Simulation summary

Task: estimate the r2SCAN+D3(BJ) result for a neutral Ge vacancy defect (Vac_Ge) in SrAg4Ge2 [P2/m] (28-atom simulation cell).
Answer: DOS within ~0.4 eV of EF 0.330 states/eV per atom

Task: estimate the HSE result for Co replacing Fe (Co_Fe) in TiFeO4 [I-4m2] (1 of 5 replaced).
Answer: DOS within ~0.4 eV of EF 0.060 states/eV per atom, DOS spin polarization near EF 99.93 %, net spin magnetic moment per cell 15 Bohr magnetons and maximum spin magnetic moment on a single atom 3.409 Bohr magnetons

Task: estimate the HISS result for neutral antisite Sc on the Pt sublattice (Sc_Pt) in CaScPt2Ga2 [P-3m1] (36-atom simulation cell).
Answer: DOS within ~0.4 eV of EF 0.442 states/eV per atom

Q: What does HSE give for a neutral As vacancy defect (Vac_As) (site 2 of 2) in Al4NAs3 [C2] (48-atom simulation cell)?
A: The DOS within ~0.4 eV of EF is 0.128 states/eV per atom.